Simulation summary

Task: estimate the DFT-PBEsol result for Cd4CuGaO6 (space group P2/m).
Answer: d$_{min}$(Ga–first shell) 1.899 angstrom and maximum distance from Ga to its first-shell neighbors 1.899 angstrom

Task: estimate the PBE+D3(BJ) result for GaVS$_{2}$Se$_{2}$ (space group Pm).
Answer: d$_{min}$(Ga–first shell) 2.407 angstrom and maximum distance from Ga to its first-shell neighbors 2.591 angstrom

Q: What does DFT-PBEsol give for Ga$_{5}$AlP$_{6}$ (space group Cm)?
A: The d$_{min}$(Ga–first shell) is 2.349 angstrom and the maximum distance from Ga to its first-shell neighbors is 2.364 angstrom.

Task: estimate the DFT-r2SCAN result for In$_{3}$Ga$_{2}$Sb$_{5}$ (space group Cm).
Answer: d$_{min}$(Ga–first shell) 2.661 angstrom and maximum distance from Ga to its first-shell neighbors 2.703 angstrom

Q: What does DFT-PBE give for Ga$_{2}$AlAs$_{2}$Sb (space group Cm)?
A: The d$_{min}$(Ga–first shell) is 2.496 angstrom and the maximum distance from Ga to its first-shell neighbors is 2.673 angstrom.

Q: What does DFT-PBEsol give for Sc$_{3}$InGa$_{2}$N$_{6}$ (space group Cm)?
A: The d$_{min}$(Ga–first shell) is 2.124 angstrom and the maximum distance from Ga to its first-shell neighbors is 2.177 angstrom.

Q: What does DFT-PBEsol give for InGa$_{2}$Al$_{3}$As$_{6}$ (space group Cm)?
A: The d$_{min}$(Ga–first shell) is 2.457 angstrom and the maximum distance from Ga to its first-shell neighbors is 2.493 angstrom.

Task: estimate the DFT-PBEsol result for LiGaS2 (space group P21).
Answer: d$_{min}$(Ga–first shell) 2.204 angstrom and maximum distance from Ga to its first-shell neighbors 2.392 angstrom

Task: estimate the DFT-PBE result for a sheet of InGaS2 (remark: doubtful).
Answer: d$_{min}$(Ga–first shell) 2.334 angstrom

Task: estimate the DFT-PBE result for CsGaS$_{2}$-mC16.
Answer: d$_{min}$(Ga–first shell) 2.325 angstrom and maximum distance from Ga to its first-shell neighbors 2.326 angstrom

Task: estimate the DFT-PBE result for InGa3N4 (space group Pm).
Answer: d$_{min}$(Ga–first shell) 1.925 angstrom and maximum distance from Ga to its first-shell neighbors 2.018 angstrom

Q: What does DFT-PBEsol give for LuGaO$_{3}$ (space group P3m1) (-3.6% (0001) biaxial strain, out-of-plane dimension fixed)?
A: The d$_{min}$(Ga–first shell) is 1.840 angstrom and the maximum distance from Ga to its first-shell neighbors is 1.869 angstrom.